First-principles data

InRhBr6 (C2), sheet, 1 layer by vdW-DF-cx => cleavage energy 0.24 J/m^2
ordered Cd0.5Zn0.5Te (R3m, rhombohedral), Te_i⁰ center, 28-atom supercell under -3% (0001) biaxial strain ({111} of the parent cubic lattice), pure-element chemical potentials by PBEsol => defect formation energy 2.06 eV
YScCu (I4mm), neutral Y-on-Sc antisite, 27-atom cell by r2SCAN => average outward relaxation of the first-neighbor shell around the defect 0.129 angstrom, largest displacement of a host atom 0.130 angstrom
Y5PdCu4 (P4/mmm), (110) surface, 9.7 Å film by r2SCAN => E_vac − E_F 3.23 eV
Sb4S3SeTe2 (R3m, rhombohedral) by MACE-MPA-0+D3(BJ) (machine-learned potential) => G_VRH 16.46 GPa, aggregate Young's modulus Y (VRH) 42.58 GPa, c11 70.86 GPa, c12 28.84 GPa, c13 25.76 GPa, c33 33.10 GPa
TaPt (P4/nmm) by PBEsol => c13 190.9 GPa, c33 371.0 GPa, c44 135.0 GPa, Poisson's ratio (Voigt–Reuss–Hill average) 0.343
Ca3Mg4(0001) surface (P63/m, hexagonal), 10.9 Å thin film by rMS-RPBEl (remark: doubtful: it includes the strain energy of another functional's geometry) => E_surf 0.50 J/m^2
TaW2CrN4 (P1), neutral W vacancy (site 1 of 2), 32-atom cell, from the pure elements by r2SCAN (remark: doubtful: it includes the strain energy of another functional's geometry) => defect formation energy 0.27 eV
NaBaAgSnS4 (I-4) by r2SCAN => length of lattice vector a 7.122 angstrom, c 8.153 angstrom
PtB(10-10) surface (P-3m1, trigonal), 10.6 Å thin film by r2SCAN+SOC => E_surf 1.64 J/m^2
TaRuFeAl (F-43m), neutral Fe vacancy, 32-atom cell, from the pure elements by PET-OMat-S (machine-learned potential) => defect formation energy 2.12 eV
Hf8AlGaGe2B4 (Imm2) by r2SCAN => crystallographic density D_x 10.24 g/cc, ⟨d_NN⟩ 2.473 angstrom, length of lattice vector a 3.397 angstrom, cell parameter along the b axis 27.89 angstrom, c 5.864 angstrom
HfCrRuAl (F-43m), (110) surface, 15.4 Å film by mBEEF => E_vac − E_F 4.46 eV
Sc5GeS5, (100) film, about 11 Å thick (on the ordered crystal's own axes), with In for the outermost Sc by r2SCAN (remark: doubtful) => E_vac − E_F 5.43 eV
CoCuSn2 (P-6m2, hexagonal), V_Co⁰ center, 32-atom simulation cell, with respect to the elemental phases by LDA (remark: doubtful: it includes the strain energy of another functional's geometry) => defect formation energy 0.48 eV
Hf2CrIn (P4/mmm), (110) surface, 9.2 Å film by r2SCAN (remark: doubtful: the cells may be in different spin or electronic states, so their differences needn't come from the stated change) => E_surf 1.98 J/m^2